Bi3SbSc2Te9 [No. 1], neutral Bi vacancy (V_Bi) (site 3 of 3), 30-atom cell
functional: HSE06+D3(BJ)
remark: doubtful
total magnetization of the cell: 1.007 Bohr magnetons

O2Si [No. 15], Cu substitutional on Si (Cu_Si) (site 1 of 2), 1 in 12
functional: r2SCAN
total magnetization of the cell: 3 Bohr magnetons
largest on-site spin moment: 1.141 Bohr magnetons

Rb4KH5 [R-3m], Ba substituting for Rb (site 2 of 2), 1 in 12
functional: AM05
remark: doubtful
total magnetization of the cell: 0.967 Bohr magnetons

Mg3V2O8 [R-3m], Ti substituting for V, 1 in 4
functional: PBEsol
total magnetization of the cell: 1 Bohr magnetons
largest on-site spin moment: 0.177 Bohr magnetons

AuCoNa2O4 [No. 38], Cl substitutional on O (Cl_O) (5-fold site), 1 in 16
functional: r2SCAN
remark: not the ground state
total magnetization of the cell: 9 Bohr magnetons
largest on-site spin moment: 2.490 Bohr magnetons

AlCoMn2 [No. 216], Li substitutional on Co (Li_Co), 1 in 8
functional: r2SCAN
total magnetization of the cell: 66 Bohr magnetons
largest on-site spin moment: 3.759 Bohr magnetons

Fe2KLaO6 [No. 123], neutral antisite K on the La sublattice (K_La), 40-atom cell
functional: MS1
remark: doubtful
total magnetization of the cell: 29.93 Bohr magnetons

Pt2S8SnZr [No. 164], neutral antisite Sn on the S sublattice (Sn_S) (site 2 of 4), 36-atom cell
functional: rev-vdW-DF2
remark: doubtful
total magnetization of the cell: 0.106 Bohr magnetons
largest on-site spin moment: 0.013 Bohr magnetons